Simulation summary

Crystal & System & Functional & Calculated E$_{g}$ at Γ (68-atom periodic sheet) [eV] \\
\hline
one HF molecule on a substrate-free single-layer h-BN nanosheet with a triangular N-centered tetravacancy lined by 6 O atoms in place of the original rim atoms & in its physisorption well & HSE06-D3(BJ) on r²SCAN+rVV10 geometries & 5.91 \\